ordered Hg0.5Mg0.5Se (P3m1) by RPBE -> mean atomic volume 29.9 A^3/atom
cubic vanadium nitride by DFT-LDA -> DOS near E_F (about ±0.2 eV) 0.785 states/eV per atom, ⟨v_F⟩ 4.530 10⁵ m/s
S4SnTi (I-4), +1.5% [001] uniaxial strain by DFT-LDA -> computed bandgap energy 0.75 eV
Cs2LaLuS4 (C2/m) by HSE06@PBE -> computed bandgap energy 3.18 eV
magnesium metagermanate (R32), -1.6% biaxial strain parallel to (11-20) by MACE-MPA-0 (machine-learned potential) -> energy relative to the unstrained structure 5.337 meV per atom, mean in-plane stress (negative in compression) -5.496 GPa
ordered Ga0.5Al1.5Se3 (R-3) by SevenNet-l3i5 (machine-learned potential) -> bulk modulus B 51 GPa
Mg2TiGeO6 (R3), -2.4% biaxial strain in the (10-10) plane, other dimensions held by GGA-PBE -> hole conductivity effective mass (directional harmonic mean) 1.637 m0, energy relative to the unstrained structure 15.36 meV per atom, mean in-plane stress (negative in compression) -10.03 GPa
Au2F7FeV (Imma) by PBE+U -> mean atomic volume 14.8 A^3/atom